Q: What does r2SCAN meta-GGA give for Ru_Zr in t-zirconia (remark: the spin is unsure)?
A: The local moment on the Ru atom (charge +2, in its PAW sphere) is 1.28 μB, the local moment on the Ru atom (charge +1, in its PAW sphere) is 2.16 μB and the local moment on the Ru atom (charge -1, in its PAW sphere) is 0.85 μB.